Simulation summary

RuSi (Pm-3m), Hf solute, Δμi ≤ 0 and vacancy E_f ≥ 0 as the only bounds on the rich limits, no limits from other compounds; PBEsol on r2SCAN geometries (remark: the same calculation in r2SCAN missed its lab check); equilibrium activation energy of diffusion by Si vacancies, from its most stable site (Ru-rich) 3.70 eV; equilibrium activation energy of diffusion by Si vacancies, from its most stable site (Si-rich) 4.62 eV